First-principles data

Within r2SCAN meta-GGA, FrPaF6 (space group R-3) is found to have an electron effective mass mn* (density of states) of 48 m₀, an effective density of states for electrons at T = 300 K of 8.3e+21 per cm³, an E_CB2 − E_CB1 of 0.54 eV, a hole mass of 3.2 m₀, a hole DOS effective mass of 6.2 m₀ and an effective density of states in the valence band at 300 K of 3.9e+20 per cm³.

Zr3RhZn2 (space group P4/mmm) was studied in r2SCAN meta-GGA, where its (ρλ)_max (worst transport axis) equals 24.5 ×10⁻¹⁶ Ω m².

Within r2SCAN meta-GGA, CaPd4ZnGa2 (space group R-3m) is found to have a V/N of 17 Å3/atom.

Within r2SCAN meta-GGA, YPd3Ge2 (space group P63/mmc) is found to have a (ρλ)_max (worst transport axis) of 32.9 ×10⁻¹⁶ Ω m².